DFT results

compound	symmetry	system	functional	remark	result
cubic cesium ruthenium chloride Cs2RuCl6	#225	Rb-for-Cs substitution, on 1 of 8 sublattice sites	PBEsol+DMFT	-	largest lasting magnetic moment of any d shell in the paramagnetic regime 1.760 μB; largest instantaneous d-shell magnetic moment 2.137 μB
LaPt4CuGa2	R-3m	-	PBEsol	-	bulk modulus B0 146 GPa
TaW2N3	P3m1	neutral W vacancy (site 3 of 4), 48-atom cell, from the pure elements	OFR2	doubtful: it includes the strain energy of another functional's geometry	formation energy 0.86 eV
(110)-oriented half-Heusler ZrPdGe surface	#216	4.3 Å slab	r²SCAN	doubtful	specific surface energy 1.77 J m-2